First-principles data

ZnAg2SiS2Se2 [Fmm2] by DFT-HSE06 => m_e* 0.19 mₑ
CdAgLaAs2 [P3m1] by DFT-PBEsol => m_e* 0.10 mₑ
TiAg2BeS4 [I-42m] by DFT-r2SCAN => m_e* 2.31 mₑ
LuBrI2 [P21/m] by vdW-DF-cx (remark: doubtful: it relaxed to a cell whose proportions differ from the given one's by over 8%) => m_e* 0.84 mₑ
SnZnCu2S2Te2 [Fmm2] by DFT-HSE06 => m_e* 0.12 mₑ
MoRb3O3F3 [R3] by DFT-r2SCAN => m_e* 2.94 mₑ
Cs3H2F [P-3m1] by r2SCAN+D3(BJ)+SOC (remark: doubtful) => m_e* 0.58 mₑ
CuYTeS [Cm] by DFT-PBEsol (remark: doubtful) => m_e* 0.55 mₑ